formula & symmetry & case & theory & remark & result \\
\hline
Rh & #225 & isolated [100] nanowire with a diameter of 1.21 nm, made, 32 atoms in one repeat length & r2SCAN & magnetic here, unlike the bulk, perhaps spuriously; functionals differ widely on its moments & largest local magnetic moment on any atom 0.98 Bohr magnetons; minimum local magnetic moment (negative if antiparallel to the largest) -0.88 Bohr magnetons; Σμ_i over all atoms in the 32-atom cell 3.52 Bohr magnetons \\
Ru & #194 & free-standing (11-20) nanofilm (thickness 1.76 nm), 13 ML thick & RPBE on rescaled r2SCAN geometries & functionals differ widely on its moments & largest local magnetic moment on any atom 0.47 Bohr magnetons; minimum local magnetic moment (negative if antiparallel to the largest) -0.01 Bohr magnetons; Σμ_i over all atoms in the 26-atom cell 1.88 Bohr magnetons \\
Al1 Ru1 & #221 & isolated [100] nanowire with a diameter of 0.58 nm, made, 6 atoms per unit cell, composition Al3Ru3 & r2SCAN & magnetic here, unlike the bulk, perhaps spuriously & largest local magnetic moment on any atom 0.59 Bohr magnetons; minimum local magnetic moment (negative if antiparallel to the largest) -0.03 Bohr magnetons; Σμ_i over all atoms in the 6-atom cell 1.59 Bohr magnetons \\